At the DD-r2SCANH with spin-orbit coupling level, ZrGe2O6 in No. 136 shows an E_g^dir − E_g (DD-r2SCANH) of 0.00 eV.

At the DD-r2SCANH with spin-orbit coupling level, In3SbSe6 in C2/m shows an E_g^dir − E_g (DD-r2SCANH) of 0.21 eV.